formula; case; method; remark; result
reaction step from Al(CH3)2* and RuCl2(CO)3* to Al(CH3)2Cl* and RuCl(CO)3* on the Ru(0001) facet; -; harmonic transition-state theory on optB88-vdW//rev-vdW-DF2; "the same calculation in rev-vdW-DF2 missed its lab check on barriers; only an estimate, as no saddle converged"; "log₁₀(k1/s⁻¹), forward step, per site with θ = 1 for each adsorbed reactant, T = 200 °C 9.1; log₁₀(k1/s⁻¹), forward step, per site with θ = 1 for each adsorbed reactant, T = 300 °C 9.4; log₁₀(k1/s⁻¹), forward step, per site with θ = 1 for each adsorbed reactant, T = 400 °C 9.7; 300 °C reverse rate constant per site at unit coverages, log10(k/s⁻¹) 8.6"
bond scission of adsorbed MoO2Br that gives MoOBr* and O* on molybdenum (111); -; harmonic transition-state theory on optB88-vdW//rev-vdW-DF2; the same calculation in rev-vdW-DF2 missed its lab check on barriers; "log₁₀ of the forward rate constant kf (s⁻¹) at 200 °C 4.2; log₁₀ of the forward rate constant kf (s⁻¹) at 300 °C 5.7; log₁₀ of the forward rate constant kf (s⁻¹) at 400 °C 6.8; 300 °C reverse rate constant per site at unit coverages, log10(k/s⁻¹) 8.4"
C2H4* → CH2CH* + H* on Rh(111) precovered with 4.0 CH/nm²; slab cell with a surface area of 1.01 nm²; harmonic transition-state theory on RPBE//rev-vdW-DF2; -; "log₁₀ of the forward rate constant kf (s⁻¹) at 200 °C 8.7; log₁₀ of the forward rate constant kf (s⁻¹) at 300 °C 9.3; log₁₀ of the forward rate constant kf (s⁻¹) at 400 °C 9.7; 300 °C reverse rate constant per site at unit coverages, log10(k/s⁻¹) 9.4"
SiH4(ads) → SiH3(ads) + H(ads) on C54 TiSi2(111) (Si termination, N(CH3)2 precoverage 3.7 nm⁻²); slab cell with a surface area of 1.36 nm²; harmonic transition-state theory on r2SCAN+rVV10//rev-vdW-DF2; "the same calculation in rev-vdW-DF2 missed its lab check on clean surfaces' barriers; an adsorbed state may be short-lived; it may split as it lands; the barrier may be far too high, as the top wasn't joined to the reactant; no saddle, as the path falls straight to the products"; "log₁₀ of the forward rate constant kf (s⁻¹) at 200 °C 6.2; log₁₀ of the forward rate constant kf (s⁻¹) at 300 °C 6.9; log₁₀ of the forward rate constant kf (s⁻¹) at 400 °C 7.4"
P2_ad → 2 P_ad on Ir(111); -; harmonic transition-state theory on r2SCAN+rVV10//rev-vdW-DF2; the same calculation in rev-vdW-DF2 missed its lab check on barriers; "log₁₀ of the forward rate constant kf (s⁻¹) at 200 °C 11.9; log₁₀ of the forward rate constant kf (s⁻¹) at 300 °C 12.0; log₁₀ of the forward rate constant kf (s⁻¹) at 400 °C 12.1; 300 °C reverse rate constant per site at unit coverages, log10(k/s⁻¹) 1.0"
Mo–Br bond scission in MoBr* to give Mo* and Br* on Si-terminated tetragonal MoSi2(112) in the presence of 12.1 preadsorbed O per nm²; slab cell with a surface area of 1.24 nm²; harmonic transition-state theory on RPBE//rev-vdW-DF2; "the surface itself rearranges; the layer rearranges into a higher form than its reference, and a lower one may exist; the layer has a lower arrangement that the search missed; may include a further rebuilding of the surface"; "log₁₀ of the forward rate constant kf (s⁻¹) at 200 °C 10.3; log₁₀ of the forward rate constant kf (s⁻¹) at 300 °C 10.6; log₁₀ of the forward rate constant kf (s⁻¹) at 400 °C 10.9"